Compound  Case  Theory  Remark  Result
H-occupied O vacancy in amorphous Ga-Zn oxide with Ga:Zn = 1:2  average over sites, Fermi energy at the conduction band bottom, with respect to ½O$_{2}$ and ½H$_{2}$  r²SCAN  a learned potential made the glass; not checked against measurements  formation energy in charge state +1 3.40 eV
interstitial O in amorphous In-Ga-Zn oxide (In:Ga:Zn = 3:2:1)  at a site where it rests at charge 0 as a peroxide ion, with O bonded to In at 2.35 Å, In at 2.38 Å, In at 2.44 Å, and O bonded to In at 2.13 Å, In at 2.17 Å, In at 2.43 Å, Fermi level at the conduction band minimum, against ½O2  HSE06  a learned potential made the glass; not checked against measurements, and a related check on crystals missed; one site in one model  formation energy in charge state 0 1.20 eV; formation energy in charge state -2 -0.88 eV
amorphous InGaZnO$_{4}$ containing an F_i defect  site occupied as fluoride at defect charge -1, F sitting 1.95 and 2.43 Å from two Zn cations and 2.06 Å from one Ga, electron chemical potential at the CBM, ½F$_{2}$ reference state  HSE06  a learned potential made the glass; not checked against measurements; one site in one model; includes a lasting rearrangement of the glass  formation energy in charge state -1 -3.07 eV
atomic O on the mixed Al/Ir-terminated IrAl(110) surface  -  rev-vdW-DF2  this method missed its lab check  formation energy ΔE$_{f}$ with respect to gaseous H$_{2}$O and H$_{2}$ -0.37 eV
Ni(CH$_{2}$CHCH$_{2}$)(CH$_{2}$CHCH) adsorbed on NiSi(111) exposing both Ni and Si atoms  -  optB88-vdW//rev-vdW-DF2  the same calculation in rev-vdW-DF2 missed its lab check  formation energy referenced to solid Ni and gas-phase CH$_{4}$ and H$_{2}$ 3.95 eV
MoO(CH2CHCH2) adsorbed on Mo(111)  -  optB88-vdW//rev-vdW-DF2  the same calculation in rev-vdW-DF2 missed its lab check  ΔE$_{f}$ [Mo(s), CH$_{4}$(g), H$_{2}$O(g), H$_{2}$(g) reference] 0.07 eV
iPr-amd adsorbed on Ni-terminated δ-Ni2Si(100) (axes b < a < c)  iPr-amd: N,N'-diisopropylacetamidinate  rev-vdW-DF2  this method missed its lab check  formation energy E$_{f}$ with respect to gaseous CH$_{4}$, NH$_{3}$ and H$_{2}$ 4.97 eV
iPr-amd adsorbed on Cu(111)  iPr-amd: N,N'-diisopropylacetamidinate  RPBE//rev-vdW-DF2  the same calculation in rev-vdW-DF2 missed its lab check  formation energy E$_{f}$ with respect to gaseous CH$_{4}$, NH$_{3}$ and H$_{2}$ 9.35 eV
Ir(acac) adsorbed on Ir(111)  acac: acetylacetonate  r²SCAN+rVV10//rev-vdW-DF2  the same calculation in rev-vdW-DF2 missed its lab check  ΔE$_{f}$ [Ir(s), CH$_{4}$(g), H$_{2}$O(g), H$_{2}$(g) reference] 5.90 eV
SiHN(C(CH3)(NCH3))(CH3) adsorbed on Si-terminated MnP-type RhSi(011) (axes b < a < c)  -  r²SCAN+rVV10//rev-vdW-DF2  the same calculation in rev-vdW-DF2 missed its lab check  formation energy (gas-phase reference states: CH$_{4}$, NH$_{3}$, SiH$_{4}$, H$_{2}$) 1.99 eV
atomic O adsorbed on Ru(0001) precovered with 7.9 O per nm²  1.02 nm² cell  rev-vdW-DF2  this method missed its lab check on clean surfaces  formation energy ΔE$_{f}$ with respect to gaseous H$_{2}$O and H$_{2}$ 0.29 eV; change in adsorption energy relative to the clean surface (positive = weaker binding) 0.93 eV
C_i near the SiO$_{2}$/4H-SiC(11$\bar{2}$0) interface  6.4 Å into the 4H-SiC from interface 1, bonded to 1 C + 2 Si at charge +2, bonded to 1 C + 3 Si at charge -2, Fermi level at the VBM of 4H-SiC, against graphite  HISS  one site in one model; not checked against measurements  defect formation energy in charge state +2 3.76 eV; defect formation energy in charge state +1 4.80 eV; defect formation energy in charge state 0 6.61 eV; defect formation energy in charge state -1 9.54 eV; defect formation energy in charge state -2 12.78 eV